formula, system, method, remark, thermochemical onset at 0 K [eV]
gas-phase dissociative electron attachment e⁻ + GeF(hmds) → Ge(hmds)⁻ + F, hmds: bis(trimethylsilyl)amido, PBE0-D3(BJ)//ωB97X-D3(BJ), not checked against measurements, 4.52
gas-phase ion-pair formation e⁻ + PtHMe(cod) → PtH(cod)⁺ + CH3⁻ + e⁻, "cod: 1,5-cyclooctadiene", ωB97M-V//ωB97X-D3(BJ), not checked against measurements, 9.12
SiCl3(hfac) + e⁻ → SiCl3 + hfac⁻ (gas-phase DEA), hfac: hexafluoroacetylacetonato, ωB97M-V//ωB97X-D3(BJ), not checked against measurements, 0.29
gas-phase dissociative electron attachment e⁻ + Nb(NMe2)2 → Nb(NMe2) + NMe2⁻, -, CCSD(T)//ωB97X-D3(BJ), not checked against measurements, 3.24
gas-phase dissociative ionization e⁻ + Cr(CO)4(PMe3) → Cr(CO)3(PMe3) + CO⁺ + 2 e⁻, -, B2GP-PLYP-D3(BJ)//ωB97X-D3(BJ), not checked against measurements, 15.97
the gas-phase dissociative electron attachment e⁻ + Fe(CO)(NO)2 → Fe(CO)(NO)⁻ + NO, -, CCSD(T)//ωB97X-D3(BJ), not checked against measurements, 0.66
gas-phase dissociative electron attachment e⁻ + PMe2(NEtMe) → PMe(NEtMe)⁻ + CH3, -, CCSD(T)//ωB97X-D3(BJ), not checked against measurements, 2.39
gas-phase dissociative electron attachment e⁻ + Ge(hmds)2 → Ge(hmds)⁻ + hmds, hmds: bis(trimethylsilyl)amido, PBE0-D3(BJ)//ωB97X-D3(BJ), not checked against measurements, 2.61
gas-phase dissociative ionization e⁻ + AlCl2(StBu) → AlCl2 + StBu⁺ (rearranged) + 2 e⁻, -, CCSD(T)//ωB97X-D3(BJ), not checked against measurements, 10.34
gas-phase dissociative electron attachment e⁻ + In(NH2)(NHtBu)2 → In(NHtBu)2⁻ + NH2, -, r2SCAN-D4//ωB97X-D3(BJ), not checked against measurements, 0.87
dissociative ionization of gaseous P(CF3)2 by electron impact to give P(CF3) + CF3⁺ + 2 e⁻, -, CCSD(T)//ωB97X-D3(BJ), not checked against measurements, 11.78
gas-phase dissociative ionization e⁻ + MoCl2(NMe2) → MoCl2 + NMe2⁺ (rearranged) + 2 e⁻, -, PBE0-D3(BJ)//ωB97X-D3(BJ), not checked against measurements, 9.21